DFT results

Task: estimate the HSE06 (partly with r2SCAN force constants) + T-matrix and Boltzmann transport result for Ta on Si's site in 4H-SiC (P63mc) (4H polytype, quasi-cubic (k) Si site, charge +1, no free-carrier scattering, 1e20 defects/cm³, averaged over directions) (remark: the same calculation in r2SCAN missed its lab check on dopants that give free carriers; the defect's scattering is probably a little low; from a small supercell, whose images affect the defect strongly).
Answer: lattice thermal conductivity at 300 K (with only the defect's force-constant change) 292 W/(m K)

Task: estimate the r2SCAN result for an O atom (bonded to 2 In and 2 Zn; 3.00 Å from the defect) at interstitial H (charge -1; as a hydroxyl; nearest metals Zn at 2.1 Å, Zn at 2.3 Å, Ga at 2.3 Å, In at 2.7 Å and In at 3.0 Å) in amorphous phase of In-Ga-Zn-O with 2:1:1 cation stoichiometry (remark: not checked against measurements; a learned potential made the glass; it may ionize in a larger cell; metals trap two of the electrons, and in HSE06 such forms are almost never as stable as charge +1; without the cell's charged background, about 0.2 eV higher per unit of positive charge; with the core hole its sign may differ).
Answer: initial-state O 1s binding-energy shift (relative to its element's mean in the defect-free film) 0.17 eV and initial-state O 1s binding-energy shift (relative to the same atom without the defect) -0.01 eV

Task: estimate the r2SCAN on r2SCAN+rVV10 geometries result for a surface Al atom (bonded to 6 Ni and 4 Al, and to C of the adsorbate; 0.1 Å below the adsorbate-free surface's top heavy atom; one of 2 alike) beside intact adsorbed C2H2 on clean NiAl(110) (coverage 1.08 per nm²).
Answer: Bader charge of Al (ground state) 1.87 e and Bader charge of Al (with the core hole, counting its charge) 0.46 e

Task: estimate the rev-vdW-DF2 result for the band of the O-H stretch of OH bonded to Si (4 modes per cell) on Si(100)-(2×1) with 0.5 ML OH and 0.5 ML H (one of each on every dimer, OH all on one side of the row) (1.2 nm² cell) (remark: not checked against measurements).
Answer: infrared intensity (per cell, field normal to the surface) 69 km/mol